Computed values

We ran r²SCAN+U on Ni3TeO6 (R3) (at 600 K) and found that its cubic anharmonicity of the forces at classical thermal amplitudes as a percentage of the harmonic term is 20, its percent of heat-carrying phonon scattering due to four-phonon processes is 7 and its tunnelling contribution as a percentage of thermal conductivity is 6.